Computed values

According to transition-state theory on r2SCAN+rVV10, one W adatom on the Cu(100) surface biaxially compressed by 3% (remark: not checked against measurements; the adatom is metastable, as it's lower once it enters or rearranges the surface; functionals disagree on its spin) has a site-to-site jump frequency per path along the easiest direction at 25 °C of 150 s⁻¹, a site-to-site jump frequency per path along the easiest direction at 100 °C of 17000 s⁻¹, a site-to-site jump frequency per path along the easiest direction at 250 °C of 3.7e+06 s⁻¹ and a site-to-site jump frequency per path along the easiest direction at 400 °C of 7.2e+07 s⁻¹. At the transition-state theory on PBEsol with r2SCAN+rVV10's prefactor level, a single O atom adsorbed on Al(110) (remark: the same calculation in r2SCAN+rVV10 missed its lab check on barriers) shows a site-to-site jump frequency per path along the easiest direction at 25 °C of 0.37 s⁻¹, a site-to-site jump frequency per path along the easiest direction at 100 °C of 180 s⁻¹, a site-to-site jump frequency per path along the easiest direction at 250 °C of 220000 s⁻¹ and a site-to-site jump frequency per path along the easiest direction at 400 °C of 1.1e+07 s⁻¹.